Computed values

Compound	Symmetry	Case	Functional	Remark	γ$_{surf}$ [J/m2]
YPtAl	Pnma	(010) surface, 8.7 Å film	MACE-MPA-0 (machine-learned potential)	-	1.31
Ag$_{3}$PTe$_{4}$	Pmn2$_{1}$	(110) surface, 11.3 Å film	BLYP	doubtful: it includes the strain energy of another functional's geometry	0.01
Ca$_{3}$IrIn$_{3}$Ge$_{2}$	P$\bar{6}$2m	(10$\bar{1}$0) surface, 19.0 Å film	PET-OMAD-S (machine-learned potential)	-	0.89
MgSbSe2I	C2/m	(100) surface, 19.8 Å film	rSCAN	doubtful: it includes the strain energy of another functional's geometry	0.17
Ti$_{5}$Pd	Cmmm	(100) surface, 6.6 Å film	HSE06	doubtful: it includes the strain energy of another functional's geometry	1.98
TiMo$_{2}$NbC$_{4}$	C2/m	(010) surface, 4.6 Å film	r2SCAN	-	3.11
HfRuGa	P$\bar{6}$2m	(10$\bar{1}$0) surface, 6.1 Å film	AM05	doubtful: it includes the strain energy of another functional's geometry	2.65
K$_{3}$LaBr$_{6}$	R$\bar{3}$	(11$\bar{2}$0) surface, 8.2 Å film	r2SCAN	-	0.16